* monoclinic HfO2 [P21/c], Cu on Hf's site, charge -2, spin 1/2, about C1 symmetry, nucleus: O with 1 Cu at 2.11 Å and 3 Hf at 2.12 to 2.22 Å, 2.11 Å from the atom with the most spin: PBEsol on HSE06 geometries ¹⁷O A_iso -40.9 MHz, anisotropic part b of the ¹⁷O hyperfine interaction (A∥ = a_iso + 2b) -15.4 MHz, ¹⁷O nuclear quadrupole coupling e²Qq/h -1.79 MHz, Voronoi spin population of the atom 0.094 electrons
* monoclinic HfZrO4 [Pc], interstitial nitrogen atom, polar orthorhombic phase, Hf and Zr in alternate (001) planes, charge -2, spin 1/2, about C1 symmetry, nucleus: O with 1 Zr at 2.05 Å and 2 Hf at 2.06 to 2.19 Å, 2.44 Å from the atom with the most spin: PBEsol on HSE06 geometries (remark: this charge is never the stable one) ¹⁷O A_iso -16.2 MHz, anisotropic part b of the ¹⁷O hyperfine interaction (A∥ = a_iso + 2b) -7.86 MHz, ¹⁷O nuclear quadrupole coupling e²Qq/h 1.05 MHz, Voronoi spin population of the atom 0.050 electrons
* α-quartz SiO2, substitutional carbon impurity at the oxygen site, charge -1, spin 1/2, about C1 symmetry, nucleus: O with 2 Si at 1.60 to 1.65 Å, 2.81 Å from the atom with the most spin: HSE06 hybrid DFT ¹⁷O A_iso -8.30 MHz, anisotropic part b of the ¹⁷O hyperfine interaction (A∥ = a_iso + 2b) -4.82 MHz, ¹⁷O nuclear quadrupole coupling e²Qq/h -5.01 MHz, η 0.33, Voronoi spin population of the atom 0.029 electrons, spin-up minus spin-down s occupation in the atom's PAW sphere 0.001 electrons
* corundum (Al2O3), substitutional arsenic impurity at the aluminum site, charge -1, spin 1/2, about C3 symmetry, nucleus: O with 3 Al at 1.79 to 1.89 Å, 2.59 Å from the atom with the most spin, mean of 3 alike: DD-PBE0 on HSE06 geometries ¹⁷O A_iso -29.6 MHz, anisotropic part b of the ¹⁷O hyperfine interaction (A∥ = a_iso + 2b) -5.85 MHz, ¹⁷O nuclear quadrupole coupling e²Qq/h 2.94 MHz, Voronoi spin population of the atom 0.042 electrons